DFT results

r2SCAN + spin-orbit coupling run on DyCuPb [No. 186], mobile holes (h⁺) (remark: The undoped crystal's own electrons and holes change the coefficient by 10 μV/K or more up to 10²⁰ per cm³ at 300 K, up to 10²⁰ at 600 K and up to 10²¹ at 900 K, and the second set's often at heavier doping and lower temperature too. Those values, of which some even have their sign reversed, hang on the overlap, and on giving electrons and holes the same relaxation time. r2SCAN can close a real gap. In the DFT code and without spin-orbit coupling, HSE06 gives these bands no gap) finished: (PF/τ)_max (300 K) = 0.20 ×10¹⁰ W/(m K² s), (PF/τ)_max (600 K) = 0.75 ×10¹⁰ W/(m K² s), (PF/τ)_max (900 K) = 1.0 ×10¹⁰ W/(m K² s)
r2SCAN + spin-orbit coupling run on Ba3Sc2WO9 [P-3m1], electrons finished: (PF/τ)_max (300 K) = 27 ×10¹⁰ W/(m K² s), (PF/τ)_max (600 K) = 43 ×10¹⁰ W/(m K² s), (PF/τ)_max (900 K) = 48 ×10¹⁰ W/(m K² s)
HSE06 + spin-orbit coupling run on BaTiO3 (barium titanium oxide) [No. 20], electrons as charge carriers finished: maximum PF/τ at 600 K with a Seebeck coefficient of at least 100 μV/K in magnitude = 8.3 ×10¹⁰ W/(m K² s)
r2SCAN + spin-orbit coupling run on Sr2OTe [P4/nmm], holes finished: (PF/τ)_max (300 K) = 9.4 ×10¹⁰ W/(m K² s), (PF/τ)_max (600 K) = 24 ×10¹⁰ W/(m K² s), (PF/τ)_max (900 K) = 39 ×10¹⁰ W/(m K² s)
r2SCAN + spin-orbit coupling run on Cd2Sn2Sb3As [C2], holes (remark: The undoped crystal's own electrons and holes change the coefficient by 10 μV/K or more up to 10¹⁹ per cm³ at 300 K, up to 10¹⁹ at 600 K and up to 10²⁰ at 900 K, and the second set's often at heavier doping and lower temperature too. Those values, of which some even have their sign reversed, hang on the gap, and on giving electrons and holes the same relaxation time. r2SCAN usually makes a gap too narrow. HSE06 gives these bands a gap of 0.04 eV) finished: (PF/τ)_max (300 K) = 4.3 ×10¹⁰ W/(m K² s), (PF/τ)_max (600 K) = 17 ×10¹⁰ W/(m K² s), (PF/τ)_max (900 K) = 33 ×10¹⁰ W/(m K² s)
r2SCAN + spin-orbit coupling run on BPS4 (boron thiophosphate) [No. 23], electrons as charge carriers finished: (PF/τ)_max (300 K) = 8.1 ×10¹⁰ W/(m K² s), (PF/τ)_max (600 K) = 19 ×10¹⁰ W/(m K² s), (PF/τ)_max (900 K) = 32 ×10¹⁰ W/(m K² s)
r2SCAN + spin-orbit coupling run on TaO2F [Imma], electrons finished: maximum PF/τ at 300 K with a Seebeck coefficient of at least 100 μV/K in magnitude = 11 ×10¹⁰ W/(m K² s)
r2SCAN + spin-orbit coupling run on Sr2NCl (strontium nitride chloride) [No. 166], electrons as charge carriers finished: (PF/τ)_max (300 K) = 11 ×10¹⁰ W/(m K² s), (PF/τ)_max (600 K) = 31 ×10¹⁰ W/(m K² s), (PF/τ)_max (900 K) = 58 ×10¹⁰ W/(m K² s)
HSE06 + spin-orbit coupling run on (UO2)2(C2O4)(OH)2·2H2O [No. 2], mobile holes (h⁺) finished: (PF/τ)_max (300 K) = 11 ×10¹⁰ W/(m K² s), (PF/τ)_max (600 K) = 13 ×10¹⁰ W/(m K² s), (PF/τ)_max (900 K) = 11 ×10¹⁰ W/(m K² s)
HSE06 + spin-orbit coupling run on Be2GeSiN4 [No. 82], mobile holes (h⁺) finished: (PF/τ)_max (300 K) = 27 ×10¹⁰ W/(m K² s), (PF/τ)_max (600 K) = 74 ×10¹⁰ W/(m K² s), (PF/τ)_max (900 K) = 120 ×10¹⁰ W/(m K² s)
r2SCAN + spin-orbit coupling run on AgCuAl2S4 [No. 121], electrons as charge carriers finished: maximum PF/τ at 900 K with a Seebeck coefficient of at least 100 μV/K in magnitude = 10 ×10¹⁰ W/(m K² s)
r2SCAN + spin-orbit coupling run on BaCu3InS4 [No. 40], mobile holes (h⁺) (remark: The undoped crystal's own electrons and holes change the coefficient by 10 μV/K or more up to 10¹⁸ per cm³ at 900 K, and the second set's often at heavier doping and lower temperature too. Those values hang on the gap, and on giving electrons and holes the same relaxation time. r2SCAN usually makes a gap too narrow. HSE06 gives these bands a gap of 2.03 eV) finished: (PF/τ)_max (300 K) = 13 ×10¹⁰ W/(m K² s), (PF/τ)_max (600 K) = 24 ×10¹⁰ W/(m K² s), (PF/τ)_max (900 K) = 27 ×10¹⁰ W/(m K² s)
HSE06 + spin-orbit coupling run on Mg2CdSe3 [No. 9], electrons as charge carriers finished: (PF/τ)_max (300 K) = 1.8 ×10¹⁰ W/(m K² s), (PF/τ)_max (600 K) = 4.9 ×10¹⁰ W/(m K² s), (PF/τ)_max (900 K) = 8.7 ×10¹⁰ W/(m K² s)
r2SCAN + spin-orbit coupling run on CsNaTiO3 [No. 63], electrons as charge carriers finished: (PF/τ)_max (300 K) = 7.2 ×10¹⁰ W/(m K² s), (PF/τ)_max (600 K) = 15 ×10¹⁰ W/(m K² s), (PF/τ)_max (900 K) = 18 ×10¹⁰ W/(m K² s)
HSE06 + spin-orbit coupling run on NaAlSe2 [No. 140], electrons as charge carriers finished: maximum PF/τ at 900 K with a Seebeck coefficient of at least 100 μV/K in magnitude = 9.2 ×10¹⁰ W/(m K² s)
r2SCAN + spin-orbit coupling run on Cu2MgSe2 [No. 166], electrons as charge carriers (remark: The undoped crystal's own electrons and holes change the coefficient by 10 μV/K or more up to 10¹⁸ per cm³ at 900 K, and the second set's often at heavier doping and lower temperature too. Those values hang on the gap, and on giving electrons and holes the same relaxation time. r2SCAN usually makes a gap too narrow. HSE06 gives these bands a gap of 1.27 eV) finished: (PF/τ)_max (300 K) = 1.2 ×10¹⁰ W/(m K² s), (PF/τ)_max (600 K) = 3.4 ×10¹⁰ W/(m K² s), (PF/τ)_max (900 K) = 6.1 ×10¹⁰ W/(m K² s)
HSE06 + spin-orbit coupling run on BaAg2SiSe4 [No. 121], electrons as charge carriers finished: (PF/τ)_max (300 K) = 1.8 ×10¹⁰ W/(m K² s), (PF/τ)_max (600 K) = 5.1 ×10¹⁰ W/(m K² s), (PF/τ)_max (900 K) = 9.3 ×10¹⁰ W/(m K² s)
HSE06 + spin-orbit coupling run on hexagonal Li3P [P63/mmc], electrons finished: (PF/τ)_max (300 K) = 4.6 ×10¹⁰ W/(m K² s), (PF/τ)_max (600 K) = 13 ×10¹⁰ W/(m K² s), (PF/τ)_max (900 K) = 23 ×10¹⁰ W/(m K² s)
r2SCAN + spin-orbit coupling run on Y2GeO5 [P21/c], electrons finished: (PF/τ)_max (300 K) = 2.9 ×10¹⁰ W/(m K² s), (PF/τ)_max (600 K) = 7.8 ×10¹⁰ W/(m K² s), (PF/τ)_max (900 K) = 14 ×10¹⁰ W/(m K² s)
HSE06 + spin-orbit coupling run on Ruddlesden-Popper strontium orthotitanate [No. 139], mobile holes (h⁺) finished: (PF/τ)_max (300 K) = 20 ×10¹⁰ W/(m K² s), (PF/τ)_max (600 K) = 43 ×10¹⁰ W/(m K² s), (PF/τ)_max (900 K) = 53 ×10¹⁰ W/(m K² s)
r2SCAN + spin-orbit coupling run on In2SnTe [No. 122], mobile holes (h⁺) (remark: The undoped crystal's own electrons and holes change the coefficient by 10 μV/K or more up to 10¹⁹ per cm³ at 300 K, up to 10¹⁹ at 600 K and up to 10²⁰ at 900 K, and the second set's often at heavier doping and lower temperature too. Those values, of which some even have their sign reversed, hang on the gap, and on giving electrons and holes the same relaxation time. r2SCAN usually makes a gap too narrow. HSE06 gives these bands a gap of 0.19 eV) finished: maximum PF/τ at 300 K with a Seebeck coefficient of at least 100 μV/K in magnitude = 5.0 ×10¹⁰ W/(m K² s), maximum PF/τ at 600 K with a Seebeck coefficient of at least 100 μV/K in magnitude = 19 ×10¹⁰ W/(m K² s)
HSE06 + spin-orbit coupling run on CaLu2O4 [No. 62], electrons as charge carriers finished: (PF/τ)_max (300 K) = 4.0 ×10¹⁰ W/(m K² s), (PF/τ)_max (600 K) = 11 ×10¹⁰ W/(m K² s), (PF/τ)_max (900 K) = 19 ×10¹⁰ W/(m K² s)
r2SCAN + spin-orbit coupling run on Ag2ZnSiTe4 [I-4], electrons (remark: The undoped crystal's own electrons and holes change the coefficient by 10 μV/K or more up to 10¹⁸ per cm³ at 900 K, and the second set's often at heavier doping and lower temperature too. Those values hang on the gap, and on giving electrons and holes the same relaxation time. r2SCAN usually makes a gap too narrow. HSE06 gives these bands a gap of 1.38 eV) finished: maximum PF/τ at 300 K with a Seebeck coefficient of at least 100 μV/K in magnitude = 5.2 ×10¹⁰ W/(m K² s)
HSE06 + spin-orbit coupling run on Mg3(AsO4)2 (magnesium orthoarsenate) [No. 14], electrons as charge carriers finished: (PF/τ)_max (300 K) = 2.8 ×10¹⁰ W/(m K² s), (PF/τ)_max (600 K) = 7.8 ×10¹⁰ W/(m K² s), (PF/τ)_max (900 K) = 14 ×10¹⁰ W/(m K² s)
r2SCAN + spin-orbit coupling run on Cu3PO4 [I-42m], electrons (remark: The undoped crystal's own electrons and holes change the coefficient by 10 μV/K or more up to 10²⁰ per cm³ at 300 K, up to 10²⁰ at 600 K and up to 10²⁰ at 900 K, and the second set's often at heavier doping and lower temperature too. Those values hang on the overlap, and on giving electrons and holes the same relaxation time. r2SCAN can close a real gap. HSE06 gives these bands a gap of 1.26 eV) finished: (PF/τ)_max (300 K) = 1.6 ×10¹⁰ W/(m K² s), (PF/τ)_max (600 K) = 5.4 ×10¹⁰ W/(m K² s), (PF/τ)_max (900 K) = 11 ×10¹⁰ W/(m K² s)
HSE06 + spin-orbit coupling run on nalipoite (NaLi2PO4), electrons as charge carriers finished: (PF/τ)_max (300 K) = 3.1 ×10¹⁰ W/(m K² s), (PF/τ)_max (600 K) = 8.8 ×10¹⁰ W/(m K² s), (PF/τ)_max (900 K) = 16 ×10¹⁰ W/(m K² s)
HSE06 + spin-orbit coupling run on BaZn2Sb2 [No. 62], electrons as charge carriers finished: (PF/τ)_max (300 K) = 4.0 ×10¹⁰ W/(m K² s), (PF/τ)_max (600 K) = 12 ×10¹⁰ W/(m K² s), (PF/τ)_max (900 K) = 23 ×10¹⁰ W/(m K² s)
r2SCAN + spin-orbit coupling run on Na2MgB4N4H20 [I41/a], holes (remark: The holes are so heavy that they may hop rather than move in bands, which the calculation assumes) finished: (PF/τ)_max (300 K) = 10 ×10¹⁰ W/(m K² s), (PF/τ)_max (600 K) = 13 ×10¹⁰ W/(m K² s), (PF/τ)_max (900 K) = 12 ×10¹⁰ W/(m K² s)
r2SCAN + spin-orbit coupling run on CdInSbS [No. 160], electrons as charge carriers (remark: The undoped crystal's own electrons and holes change the coefficient by 10 μV/K or more up to 10¹⁹ per cm³ at 300 K, up to 10¹⁹ at 600 K and up to 10²⁰ at 900 K, and the second set's often at heavier doping and lower temperature too. Those values, of which some even have their sign reversed, hang on the gap, and on giving electrons and holes the same relaxation time. r2SCAN usually makes a gap too narrow. HSE06 gives these bands a gap of 0.04 eV) finished: (PF/τ)_max (300 K) = 2.5 ×10¹⁰ W/(m K² s), (PF/τ)_max (600 K) = 4.6 ×10¹⁰ W/(m K² s), (PF/τ)_max (900 K) = 7.6 ×10¹⁰ W/(m K² s)
HSE06 + spin-orbit coupling run on YPS [Pnma], holes finished: (PF/τ)_max (300 K) = 9.9 ×10¹⁰ W/(m K² s), (PF/τ)_max (600 K) = 22 ×10¹⁰ W/(m K² s), (PF/τ)_max (900 K) = 32 ×10¹⁰ W/(m K² s)
HSE06 + spin-orbit coupling run on CaAgBi [No. 186], mobile holes (h⁺) finished: (PF/τ)_max (300 K) = 0.80 ×10¹⁰ W/(m K² s), (PF/τ)_max (600 K) = 2.6 ×10¹⁰ W/(m K² s), (PF/τ)_max (900 K) = 5.7 ×10¹⁰ W/(m K² s)
r2SCAN + spin-orbit coupling run on ZrTi2Pt4Sb4 [No. 121], electrons as charge carriers (remark: The undoped crystal's own electrons and holes change the coefficient by 10 μV/K or more up to 10¹⁹ per cm³ at 900 K, and the second set's often at heavier doping and lower temperature too. Those values hang on the gap, and on giving electrons and holes the same relaxation time. HSE06 gives these bands a gap of 1.40 eV) finished: (PF/τ)_max (300 K) = 7.3 ×10¹⁰ W/(m K² s), (PF/τ)_max (600 K) = 20 ×10¹⁰ W/(m K² s), (PF/τ)_max (900 K) = 30 ×10¹⁰ W/(m K² s)